Ru(0001) + (2×2)-O_hcp at θ = 1/4, bis(ethylcyclopentadienyl)ruthenium adsorbed on a full inhibitor layer of aniline (bound by aniline → C6H6N* + ½ H2; 4.0 per nm²), less one molecule per cell,, in-plane cell area 1.76 nm² / rev-vdW-DF2//r2SCAN+rVV10 (remark: not checked against measurements) / molecular adsorption energy (negative if bound) -0.65 eV
Cl-covered m-HfO2(-111) (terminal: 2.3 nm⁻², bridging: 6.9 nm⁻²), tetrakis(ethylmethylamido)hafnium adsorbed, in-plane cell area 1.31 nm² / rev-vdW-DF2//r2SCAN+rVV10 (remark: not checked against measurements; includes the strain of a crowded layer) / molecular adsorption energy (negative if bound) -0.72 eV
a-SiO2 with an OH site density of 4.1 sites/nm², Si(NCO)4 adsorbed on a full inhibitor layer of (dimethylamino)trimethylsilane (bound by SiMe3(NMe2) + H* → SiC3H9* + C2H7N; 2.8 per nm²), less one molecule per cell,, in-plane cell area 1.45 nm² / ωB97M-V//r2SCAN+rVV10 (remark: not checked against measurements; one patch of a glass that a learned potential made; the slab has a lower form) / molecular adsorption energy (negative if bound) -0.97 eV
TiN(111) capped by 1 ML O in the next-layer N positions, with one in three O bearing H, Mo(C6H6)2 adsorbed, in-plane cell area 0.93 nm² / RPBE//r2SCAN+rVV10 (remark: not checked against measurements; a structure isn't fully relaxed) / molecular adsorption energy (negative if bound) 0.12 eV
bare (110) face of tungsten, bis(cyclopentadienyl)dimethylhafnium adsorbed on a full inhibitor layer of aniline (bound by aniline → C6H6N* + ½ H2; 2.7 per nm²), less one molecule per cell,, in-plane cell area 1.48 nm² / rev-vdW-DF2//r2SCAN+rVV10 (remark: not checked against measurements) / molecular adsorption energy (negative if bound) -0.93 eV
amorphous WO3 with 4.1 OH per nm² (a model of tungsten's native oxide), MoCl5 adsorbed on a full inhibitor layer of trimethoxy(propyl)silane (bound by Si(nPr)(OMe)3 + H* → SiC5H13O2* + CH4O; 2.0 per nm²), less one molecule per cell,, 1.46 nm² cell / HSE06-D3(BJ)//r2SCAN+rVV10 (remark: not checked against measurements; one patch of a glass that a learned potential made) / molecular adsorption energy (negative if bound) -1.07 eV
amorphous MoO3 with 4.1 OH per nm² (a model of molybdenum's native oxide), carrying the product of O-H* + Ru(EtCp)(dmpd) → O-Ru(EtCp)* + Hdmpd, H2 adsorbed, in-plane cell area 1.46 nm² / optB88-vdW//r2SCAN+rVV10 (remark: not checked against measurements; one patch of a glass that a learned potential made; the precursor's own reaction is doubtful) / molecular adsorption energy (negative if bound) -0.14 eV
θ-TaN(0001), with a full layer of NH in the places of the next N, Mo(CO)6 adsorbed, in-plane cell area 0.89 nm² / optB88-vdW//r2SCAN+rVV10 (remark: not checked against measurements; its electronic state is in doubt) / molecular adsorption energy (negative if bound) -0.52 eV
model ruthenium native oxide, disordered RuO2 on Ru(0001), OH density 3.8 per nm², HfCl4 adsorbed on a full inhibitor layer of butanethiol (bound by BuSH + OH* → C4H9S* + H2O; 3.8 per nm²), less one molecule per cell,, in-plane cell area 1.57 nm² / optB88-vdW//r2SCAN+rVV10 (remark: not checked against measurements; includes a rearrangement of the surface; its electronic state is in doubt; one patch of a glass that a learned potential made; the reference layer relaxed to a lower form) / molecular adsorption energy (negative if bound) -1.58 eV
GaN(0001) with θ(OH) = 0.75 and θ(H2O) = 0.25 per top-layer Ga atom, HfCl4 adsorbed, in-plane cell area 1.05 nm² / rev-vdW-DF2//r2SCAN+rVV10 (remark: not checked against measurements; includes a surface proton's move; the polar slab has an unscreened field; the slab has a lower form) / molecular adsorption energy (negative if bound) -1.71 eV
native cobalt oxide, modelled as wurtzite CoO(0001) with 5.7 bridging OH/nm², tetrakis(dimethylamido)hafnium adsorbed on a full inhibitor layer of ethanol (bound by EtOH + OH* → C2H5O* + H2O; 5.7 per nm²), in-plane cell area 1.40 nm² / rev-vdW-DF2//r2SCAN+rVV10 (remark: not checked against measurements; this method nearly closes the oxide's gap) / molecular adsorption energy (negative if bound) -0.58 eV
bare (111) face of copper, TiI4 adsorbed on a full inhibitor layer of aniline (bound by aniline → C6H6N* + ½ H2; 5.4 per nm²), in-plane cell area 1.48 nm² / optB88-vdW//r2SCAN+rVV10 (remark: not checked against measurements) / molecular adsorption energy (negative if bound) -0.63 eV
(0001) surface of β-Si3N4 bearing 6.0 Si-H bonds and 6.0 NH groups per square nanometer, bis(ethylcyclopentadienyl)ruthenium adsorbed, in-plane cell area 1.50 nm² / r2SCAN+rVV10 (remark: not checked against measurements) / molecular adsorption energy (negative if bound) -0.75 eV
H-passivated Si(100)-2×1 with each dimer atom bonded to one H, bis(tert-butylimido)bis(dimethylamido)molybdenum adsorbed, in-plane cell area 2.36 nm² / ωB97M-V//r2SCAN+rVV10 (remark: not checked against measurements) / molecular adsorption energy (negative if bound) -0.83 eV
clean NiAl (110) facet, bis(ethylcyclopentadienyl)ruthenium adsorbed on a full inhibitor layer of aniline (bound by aniline → C6H6N* + ½ H2; 4.3 per nm²), less one molecule per cell,, in-plane cell area 0.92 nm² / r2SCAN+rVV10 (remark: not checked against measurements; crowded by its periodic images) / molecular adsorption energy (negative if bound) -0.86 eV
clean WC(0001) (W-terminated), bis(ethylcyclopentadienyl)ruthenium adsorbed on a full inhibitor layer of (dimethylamino)trimethylsilane (bound by SiMe3(NMe2) → SiC4H12N* + CH3*; 1.1 per nm²), in-plane cell area 0.88 nm² / optB88-vdW//r2SCAN+rVV10 (remark: not checked against measurements; crowded by its periodic images) / molecular adsorption energy (negative if bound) -1.19 eV
clean C54-TiSi2(001), H2O adsorbed on a full inhibitor layer of aniline (bound by aniline → C6H6N* + H*; 4.5 per nm²), in-plane cell area 1.57 nm² / RPBE//r2SCAN+rVV10 (remark: r2SCAN+rVV10 missed its lab check on layers' densities and losses; the slab has a lower form) / molecular adsorption energy (negative if bound) -0.03 eV
bare (111) face of platinum, (1,3-cyclohexadiene)(p-cymene)ruthenium adsorbed, in-plane cell area 1.07 nm² / rev-vdW-DF2//r2SCAN+rVV10 (remark: this method missed its lab check on desorption; crowded by its periodic images; its electronic state is in doubt; the adsorbed molecule has a nearly broken bond) / molecular adsorption energy (negative if bound) -2.70 eV
Ge(100)-(2×1), with one H on each dimer atom, RuO4 adsorbed, 1.28 nm² cell / rev-vdW-DF2//r2SCAN+rVV10 (remark: not checked against measurements; an electron probably moves on adsorption) / molecular adsorption energy (negative if bound) -0.50 eV
a-Al2O3 with an OH site density of 7.2 sites/nm², H2 adsorbed on a full inhibitor layer of butyltrihydroxysilane (bound by Si(nBu)(OH)3 + OH* → SiC4H11O3* + H2O; 3.6 per nm²), in-plane cell area 1.11 nm² / rev-vdW-DF2//r2SCAN+rVV10 (remark: r2SCAN+rVV10 missed its lab check on layers' densities and losses; one patch of a glass that a learned potential made; the slab has a lower form) / molecular adsorption energy (negative if bound) -0.01 eV
bare (111) face of iridium, tricarbonyl(trimethylenemethane)ruthenium adsorbed on a full inhibitor layer of (dimethylamino)trimethylsilane (bound by SiMe3(NMe2) → SiC5H14N* + ½ H2; 1.9 per nm²), in-plane cell area 1.59 nm² / rev-vdW-DF2//r2SCAN+rVV10 (remark: not checked against measurements; it binds more strongly between the inhibitors) / molecular adsorption energy (negative if bound) -0.53 eV
bare Co(0001), tricarbonyl(trimethylenemethane)ruthenium adsorbed on a full inhibitor layer of butylphosphonic acid (bound by BuPO3H2 → PC4H10O3* + ½ H2; 5.4 per nm²), 1.47 nm² cell / optB88-vdW//r2SCAN+rVV10 (remark: not checked against measurements) / molecular adsorption energy (negative if bound) -0.45 eV